[HSE06] orthorhombic AuGeTe (Pca2_1): calculated band gap = 0.00 eV
[r2SCAN] CsCl-type GdAu: per-atom electron population of the occupied Gd(5d) states = 2.2, normalized first moment of the occupied Gd 5d projected density of states about EF = -2.62 eV, per-atom electron population of the occupied Gd(4f) states = 7.1, normalized first moment of the occupied Gd 4f projected density of states about EF = -5.89 eV, per-atom electron population of the occupied Au(5d) states = 9.6, normalized first moment of the occupied Au 5d projected density of states about EF = -4.96 eV
[r2SCAN] CaBiO2At (I4mm): mean Bader atomic volume of calcium = 13.1 Å³, mean Bader atomic volume of bismuth = 21.8 Å³, mean Bader atomic volume of oxygen = 14.6 Å³, mean Bader atomic volume of astatine = 47.4 Å³
[r2SCAN+rVV10] Rb2CuScCl6 (Fm-3m): volume = 24.7 A^3/atom